1. CO2(a) → CO(a) + O(a) on the Mo(110) surface with a preadsorbed carbon density of 5.3 atoms/nm², 1.12 nm² surface supercell: rev-vdW-DF2 (remark: not checked against measurements; the surface itself rearranges; the layer rearranges into a lower form than its reference; the layer has a lower arrangement that the search missed) reaction energy relative to isolated adsorbed species, without coadsorbate interactions -1.30 eV
2. clean Ru(0001), reaction Co(C5H5)(CO)* → Co(C5H5)* + CO* (further dissociation; following CoCp(CO)2 → Co(C5H5)(CO)* + CO*; the grafted Co is bonded to three Ru of the surface), surface cell area 1.01 nm²: rev-vdW-DF2//r2SCAN+rVV10 (remark: not checked against measurements) E_rxn 0.22 eV
3. SiO2 (amorphous, Si-CH3 coverage 4.1 nm⁻²), etch step (*O)2Si(CH3)2 + HF(g) → (*O)SiF(CH3)2 + *OH (HF breaking the Si-O back bond), Si site with initial bond lengths Si-O 1.64, 1.65 Å and Si-C 1.84, 1.85 Å, breaking the 1.65 Å bond, 1.45 nm² cell: r2SCAN+rVV10 (remark: not checked against measurements; may include the release of crowding strain; one patch of a glass that a learned potential made; one site of one small amorphous model) E(product) − E(separated reactants) -0.34 eV